K2InAlTe4 (I-4) by DFT-r2SCAN => density 3.94 g/cm³, cohesive energy 2.98 eV/atom
Pr3Ta2N6 (I4/mmm) by DFT-r2SCAN (remark: 4f moments left out) => magnetic moment 0.00 μB per atom
low-temperature magnesium nickel hydride by the Wannier-Mott model (on r2SCAN's masses and permittivity) (remark: by the Wannier-Mott model) => calculated binding energy of the exciton that the optical gap counts 0.12 eV
Ce2Ni21B6 (Fm-3m, No. 225) by DFT-r2SCAN => formation energy -0.31 eV per atom
MoSi3N4F4 (R3m, No. 160) by a learned potential, harmonic, on a structure that the potential relaxed and DFT didn't => lowest optical phonon at Γ (negative if imaginary) by a learned potential -33 cm⁻¹, highest phonon at Γ without the LO shift by a learned potential 1082 cm⁻¹, lowest phonon among the waves that double the cell (negative if imaginary) by a learned potential -33 cm⁻¹, most imaginary phonon (negative, or 0 if there is none) by a learned potential -33 cm⁻¹, top of the phonon spectrum by a learned potential 1083 cm⁻¹
MnFe3CoB5 (P2_1/m, No. 11) by DFT-r2SCAN => states at Fermi level 0.408 per eV per atom
AcNbO4 (Cmc2_1, No. 36) by DFT-HSE06 => calculated band gap 4.25 eV
cubic titanium disulfide (Fd-3m, No. 227) by DFT-HSE06 => calculated least direct gap 0.18 eV
Ba6Fe3Ge5Po5 (R-3m, No. 166) by DFT-r2SCAN => volume 33.7 Å³ per atom
AgCoCl2 (P-3m1, No. 164) by r2SCAN+rVV10 => formation energy -0.52 eV per atom
BaMnCl5 (Pmmm, No. 47) by r2SCAN+U => formation energy -1.91 eV per atom
KSnS2 (R-3m, No. 166) by DFT-r2SCAN => calculated band gap 0.00 eV
tungsten pentachloride (C2/c, No. 15) by r2SCAN+U+rVV10 => magnetic moment 0.17 μB per atom
cesium hexafluoroantimonate (R-3, No. 148) by DFT-r2SCAN => calculated least direct gap 6.44 eV
La3WN5 (Amm2, No. 38) by DFT-r2SCAN => magnetic moment 0.00 μB per atom
LaCl2F (C2/c), no spin by DFT-r2SCAN => volume 24.1 Å³ per atom